DFT results

Crystal & Space group & Method & Remark & Result \\
\hline
K₂Li₂Te₄U & C2/m & HSE06 hybrid DFT & - & calculated E_g 1.90 eV \\
PtRh₄Sn₃Sr₂ & P4̄m2 & r2SCAN meta-GGA & - & density of states at the Fermi energy including spin-orbit interaction 0.37 per eV per atom \\
zircon-type ErO₄V & - & HSE06 hybrid DFT & 4f levels left out & calculated E_g 4.48 eV \\
Sr2Pt3ZnGa4 & P-4m2 & r2SCAN meta-GGA & - & heat of formation -0.81 eV/atom \\
Ga₅PdY & P4/mmm & r2SCAN meta-GGA & - & free-carrier plasma frequency 6.06 eV; r.m.s. Fermi speed 8.87 ×10⁵ m/s; ρ_0λ product 12.5 ×10⁻¹⁶ Ω m²; lowest free-carrier plasma energy 4.39 eV; ω_p,max 6.74 eV; electrical resistivity times electron mean free path (ρ·λ) for transport along the best axis 10.3 ×10⁻¹⁶ Ω m² \\
InP₅ & Pmc2₁ & r2SCAN+rVV10 & - & theoretical density 3.51 g/cm^3 \\
MnPd9Ga2 & P4/mmm & r2SCAN meta-GGA & - & single-crystal elastic constant C11 203 GPa; single-crystal elastic constant C12 146 GPa; single-crystal elastic constant C13 162 GPa; single-crystal elastic constant C33 198 GPa; single-crystal elastic constant C44 77.1 GPa; single-crystal elastic constant C66 67.3 GPa \\
RbKCo2Cl8 & P-1 & r2SCAN+U+rVV10 & - & electron effective mass m* 36.00 mₑ \\
K3NaCr2O8 & C2/c & r2SCAN meta-GGA & - & m*_h,a 7.2 mₑ; m_h* (∥ b) 10 mₑ; hole effective mass along the c axis 16 mₑ \\
AlC₄Sc₃ & Immm & r2SCAN meta-GGA & - & reflectivity at 450 nm 39 %; reflectivity at 550 nm 37 %; reflectivity at 633 nm 42 %; reflectivity at 650 nm 44 % \\
S₇SeTa₃W & R3m & HSE06 hybrid DFT & - & calculated E_g 0.00 eV \\
Cs2Pr2ThTe6 & C2/m & r2SCAN+rVV10 & 4f levels left out & energy above hull (E_hull) 10 meV/atom; theoretical density 5.22 g/cm^3; formation energy with SOC -1.586 eV/atom \\
Au₄Gd₃Y & Pmm2 & r2SCAN meta-GGA & - & occupation n_5d per Gd atom 2.2; barycentre of the filled part of the Gd 5d band referenced to the Fermi energy -2.42 eV; occupation n_4f per Gd atom 7.1; barycentre of the filled part of the Gd 4f band referenced to the Fermi energy -5.71 eV; occupation n_4d per Y atom 2.1; barycentre of the filled part of the Y 4d band referenced to the Fermi energy -2.37 eV \\
AcH₂NpO₆ & P1̄ & r2SCAN shifted to the HSE06 gap & - & RI (long-wavelength limit) 1.95; optical dielectric constant 3.79; refractive index at 589 nm 2.00; static electronic birefringence 0.254; birefringence at a wavelength of 589 nm 0.276; reciprocal dispersive power 24 \\
F₃In & Pm3̄m & r2SCAN meta-GGA & - & incompressibility 97 GPa \\
Br₂HgI₂Tl₂ & Ama2 & r2SCAN+rVV10 & - & I 5p-band center vs. VBM (occupied states) -1.47 eV; occupation n_4p per Br atom 5.5; Br 4p-band center vs. VBM (occupied states) -1.84 eV \\
AgAuSe & Cc & r2SCAN+rVV10 & - & electric field gradient V_zz at Ag -11.0 ×10²¹ V/m²; asymmetry parameter η of the Ag EFG tensor 0.56; electric field gradient V_zz at Se -11.8 ×10²¹ V/m²; asymmetry parameter η of the Se EFG tensor 0.29 \\
CaIrP₂Rh & P3₂21 & r2SCAN meta-GGA & - & density of states effective mass for electrons 1.5 mₑ; effective DOS N_c (T = 300 K) 4.7e+19 per cm³; energy difference between the first and second conduction bands 0.01 eV; hole mass 1.1 mₑ; valence-band density-of-states effective mass 3.7 mₑ; N_v at room temperature 1.8e+20 per cm³ \\
Dy₂O₇Ru₂ & Fd3̄m & r2SCAN meta-GGA & - & cell volume per atom 11.8 A^3/atom \\
C₇H₁₂AgBrN₂O₇S & P1̄ & r2SCAN+rVV10 & - & ⟨q_Bader⟩(Ag) 0.60 e; ⟨q_Bader⟩(C) 0.31 e; ⟨q_Bader⟩(O) -1.31 e; ⟨q_Bader⟩(N) -1.16 e; ⟨q_Bader⟩(H) 0.45 e; ⟨q_Bader⟩(S) 3.41 e \\
Ca2LaPaBi4 & P2/m & r2SCAN+rVV10 & - & valence-band separation E_v1 − E_v2 0.00 eV \\
CuTe₃Y₄ & Cmmm & r2SCAN+rVV10 & - & average Bader volume per Y atom 17.3 Å3; average Bader volume per Cu atom 32.9 Å3; average Bader volume per Te atom 40.0 Å3 \\
Co₃Zn₂₂ & C2/m & r2SCAN meta-GGA & - & DOS(E_F) 0.35 per eV per atom \\
Pb2Cu3O2(NO3)2(SeO3)2 & Cmc21 & r2SCAN+rVV10 & - & bandgap pressure coefficient α_P -3.4 meV/GPa; calculated hydrostatic deformation potential of the gap (dE_g/dlnV) 0.15 eV; calculated volume deformation potential of the minimum direct band gap -0.09 eV; volume dependence of the magnetic moment, ∂ln m/∂ln V 0.02; bulk modulus 44.7 GPa \\